Calculated properties

W at the (11-22)[1-100] symmetric tilt grain boundary in hcp Ru, one solute atom per 0.95 nm² by r2SCAN meta-GGA (remark: this method missed its lab check) → solute segregation energy to the lowest-energy site from a substitutional site in bulk Ru (negative if bound) -0.16 eV
ZnGaInO4 (space group P2/m), complex formed by an Al-for-Ga substitution and the O self-interstitial, ordered cation arrangement, most stable geometry at each charge q by DD-r²SCAN (remark: not checked against measurements) → ΔV_rel (q = +2, EF = EV) 12.2 Å3, relaxation volume in charge state +2 with the Fermi level at the conduction band minimum 19.6 Å3, ∂E^f/∂ε_biax, (001) plane, tensile ε > 0, q = +2, EF = VBM 48 meV/%, formation energy change per unit tensile strain under [100] uniaxial stress, q = +2, EF at the valence band maximum -86 meV/%
OH-terminated amorphous Al2O3 (7.2 OH nm⁻²), reaction [C2H3O2]* + Ru(EtCp)2 → EtCp* + [C2H3O2]Ru(EtCp)* (Ru(EtCp)2 = bis(ethylcyclopentadienyl)ruthenium) at a full inhibitor layer of acetic acid (bound by AcOH + OH* → C2H3O2* + H2O; 5.4 per nm²), less one molecule per cell,, at a gas pressure of 10 Pa, in a 1.11 nm² simulation cell by transition-state theory on rev-vdW-DF2//r²SCAN+rVV10 (remark: not checked against measurements; from a constrained structure, not a true saddle; one patch of a glass that a learned potential made; the reference layer relaxed to a lower form; the slab has a lower form; with estimated vibrations) → log10[k(250 °C)/s⁻¹] for the adsorbed precursor state reacting -29.4
monoclinic ZrO2 (space group P2_1/c), Zr self-interstitial, charge +2, atom: Zr with 7 O at 2.12 to 2.48 Å and 2 Zr at 2.56 to 2.82 Å, part of the defect by PBEsol ΔSCF on r²SCAN geometries (remark: such values missed their lab check, which had only other elements) → EB(Zr 3d) − EB(Zr 3d, perfect crystal) -1.54 eV
Si(100)-(2×1), with one H on each dimer atom, ordered monolayer of the alkyne C10H18 (Si-H* + R-C≡CH → Si-CH=CHR*, R = octyl), 3.38 molecules per nm², 2 per cell by BEEF-vdW on rev-vdW-DF2 geometries (remark: this kind of calculation missed its lab check; such changes were mostly too negative) → WF shift vs. uncoated substrate (flat-band vacuum-level step) -0.91 eV
IrO2 (space group P4_2/mnm), Ru-for-Ir substitution, element-rich limits at μi = μi(pure element) or where a vacancy formation energy reaches zero, other compounds neglected by optB86b-vdW on r²SCAN geometries (remark: not checked against measurements) → solution energy of Ru under Ir-rich conditions, relative to bulk Ru -0.83 eV, solution energy of Ru under O-rich conditions, relative to bulk Ru -3.67 eV
TiN(111), with a full layer of O in the places of the next N, and H on one O in three, ethanol adsorbed, 0.93 nm² cell by transition-state theory on r²SCAN+rVV10 (remark: not checked against measurements) → Arrhenius activation energy Ea,des for desorption of the intact molecule, T = 250 °C 0.70 eV, log10 A (s⁻¹), molecular desorption, 250 °C 16.7, decadic logarithm of the molecular desorption rate constant in s⁻¹ at 150 °C 8.4, decadic logarithm of the molecular desorption rate constant in s⁻¹ at 250 °C 10.0, decadic logarithm of the molecular desorption rate constant in s⁻¹ at 350 °C 11.1, decadic logarithm of the molecular desorption rate constant in s⁻¹ at 450 °C 11.8
gas-phase dissociative electron attachment e⁻ + Mg(NH2)(OiPr) → Mg(OiPr)⁻ + NH2 by B2GP-PLYP-D3(BJ)//ωB97X-D3(BJ) (remark: not checked against measurements) → thermodynamic threshold energy at 0 K 2.34 eV
pristine Mo(110), ordered monolayer of the phosphonic acid C11H23O3P (R-PO(OH)2 → RPO3H* + ½ H2, R = undec-10-enyl) by optB88-vdW on rev-vdW-DF2 geometries (remark: this kind of calculation missed its lab check) → SAM packing density with the lowest energy per adsorbate (3.58 vs 4.09 vs 4.77) 4.77 molecules/nm²
2H-MoS2 (space group P63/mmc), Sc on Mo's site by DD-RSH-CAM → minimum Sc–S interatomic distance in charge state 0 2.47 Å, Sc dopant offset from the lattice site at q = 0 0.01 Å
a C dangling bond (backed by three Si) near the interface of SiO2 on the polar faces of 4H-SiC, 0.8 Å into the 4H-SiC from interface 2, the C face, (000-1), of 4H-SiC against SiO2, total charge +1, reaction: among the atoms of C-H + H on an anion, a step that breaks C-H and C-H and forms H-H by r²SCAN + harmonic transition-state theory (remark: one path at one site in one model; a more direct path may be much lower; a higher saddle may be missing; only H's modes are counted; no tunnelling; the same calculation in HSE06 missed its lab check) → forward kinetic isotope effect, kH/kD, at 125 °C 2.1, forward kinetic isotope effect, kH/kD, at 400 °C 1.5, factor by which the reverse reaction is faster with hydrogen than with deuterium at 125 °C 1.0, factor by which the reverse reaction is faster with hydrogen than with deuterium at 400 °C 1.2
gallium zinc oxide (amorphous, 1 Ga per 1 Zn), Zn atom (bonded to 5 O at 1.99 to 2.27 Å), quenched sample no. 1, free of defects by HSE06 on r²SCAN geometries (remark: such values missed their lab check; a learned potential made the glass) → nuclear quadrupole coupling constant C_Q of ⁶⁷Zn 18.9 MHz
β-Si3N4(0001) surface terminated with 6.0 NH2 and 6.0 NH per nm², band of the antisymmetric C-H stretch of CH3 bonded to N (the higher in wavenumber of 2 such; 3 modes per cell) at the reacting site after the step N-H* + Hf(NMe2)4 → N-Hf(NMe2)3* + HNMe2, supercell cross-section 1.5 nm² by r²SCAN+rVV10 (remark: such values missed their lab check in r2SCAN+rVV10; the product may have lower forms) → lower end of the band's harmonic frequency range 3059 cm^-1, ω_harm (highest mode of the band) 3076 cm^-1
O solute atom at the Σ3 (112) symmetric tilt grain boundary about [1-10] in fcc Rh, one impurity atom per 0.71 nm² by RPBE (remark: the same calculation in r2SCAN missed its lab check) → impurity segregation energy at the preferred site with respect to an interstitial position in bulk Rh (negative = exothermic) -0.90 eV
reaction Al(dmap)(CH3)2* → Al(CH3)2* + dmap* on Al/Ni-terminated NiAl(110), dmap: 1-dimethylamino-2-propoxide by RPBE//rev-vdW-DF2 (remark: DFT didn't follow the whole path; the reactant is unbound in this method, so this means little) → activation energy from the adsorbed reactant 1.08 eV
splitting of surface-bound Al(CH3CH(CH3)O) into Al and CH3CH(CH3)O adsorbates on an Al3Ti(110) slab terminated by a layer of aluminum by rev-vdW-DF2 (remark: this method missed its lab check) → activation energy from the adsorbed reactant 0.50 eV
gaseous Ga(GeH3)Cl, name: chloro(germyl)gallium by ωB97M-V//ωB97X-D3(BJ) (remark: not checked against measurements) → adiabatic electron affinity Eea 2.34 eV
reaction GaCl2(OCH2CF3)(g) + e⁻ → GaCl2⁻(g) + OCH2CF3(g) by r²SCAN-D4//ωB97X-D3(BJ) (remark: not checked against measurements) → thermodynamic threshold energy at 0 K 0.62 eV
Ta on Hf's site in free-standing monolayer 1T-HfS2 by rev-vdW-DF2 (remark: a lower bound, as the guest's own compounds aren't counted; not checked against measurements) → formation energy of the neutral defect under Hf-rich conditions, with μ_Ta referenced to bcc Ta 2.16 eV, formation energy of the neutral defect under S-rich conditions, with μ_Ta referenced to bcc Ta -2.55 eV
the gas-phase reaction TiCl → Ti + Cl by a collision-limit estimate on PBE0-D3(BJ) (remark: not checked against measurements; a ground state's spin is unsure) → upper limit of log10 k∞ (k∞ in s⁻¹) at 200 °C -35.9, upper limit of log10 k∞ (k∞ in s⁻¹) at 300 °C -27.1, upper limit of log10 k∞ (k∞ in s⁻¹) at 400 °C -20.8
CH3C adsorbed on Ir(211), cell cross-section 1.09 nm^2 by RPBE//rev-vdW-DF2 → adlayer formation energy per adsorbate at 8.2/nm², with gaseous CH4 and H2 as reference states 1.85 eV, adlayer formation energy per adsorbate at 9.1/nm², with gaseous CH4 and H2 as reference states 2.06 eV, adlayer formation energy per adsorbate at 11.0/nm², with gaseous CH4 and H2 as reference states 2.46 eV
rutile-type TiO2 with 1 Zr substituted for Ti per 8 formula units, coherent (101) epitaxy on IrO2, no misfit relaxation, film symmetry P-1 by r²SCAN+rVV10 (remark: not checked against measurements; for one orientation of the dopants) → CN_eff(Zr) 6, maximum Zr displacement from the ideal position 0.00 Å, maximum O displacement from the ideal position 0.15 Å
gas-phase reaction SnCl2(C2H4) → SnCl2 + C2H4 by a collision-limit estimate on PBE0-D3(BJ) (remark: not checked against measurements; a ligand is only loosely held) → upper limit of log10 k∞ (k∞ in s⁻¹) at 200 °C 12.7
surface Hf vacancy on Al/Hf-terminated HfAl(001) (CrB structure), surface reconstruction not considered by RPBE + transition-state theory with r²SCAN vibrations (remark: the same calculation in r2SCAN missed its lab check on pure metals' adatoms; its lowest form is Al vacancy plus Al on Hf's site; this ideal face wouldn't be stable in equilibrium) → log10[Dd (cm²/s)] along [100] at T = 300 °C -14.8, common logarithm of the surface mass-transport product δD (cm³/s) for diffusion along [100] in stoichiometric material at 100 °C -38.8, common logarithm of the surface mass-transport product δD (cm³/s) for diffusion along [100] in stoichiometric material at 300 °C -28.3, common logarithm of the surface mass-transport product δD (cm³/s) for diffusion along [100] in stoichiometric material at 400 °C -25.4